Simulation summary

We ran r2SCAN with hybrid band edges on a-Mg₀.₆Ga₀.₄O₁.₂ on a GaSb substrate (remark: a learned potential made the glass; this method failed its lab check) and found that its E_c(Mg₀.₆Ga₀.₄O₁.₂) - E_c(GaSb) is 0.905 eV and its E_v(GaSb) - E_v(Mg₀.₆Ga₀.₄O₁.₂) is 3.893 eV. When Sc in contact with InAs(110) is calculated with r2SCAN with HSE06 band edges (remark: this method failed a lab check: a barrier's change between two contacts on one III–V crystal; this method failed a lab check: a barrier's change between two nitrides or other such compounds on Si or Ge), the Φ_Bn is -0.71 eV and the Φ_Bp is 0.96 eV.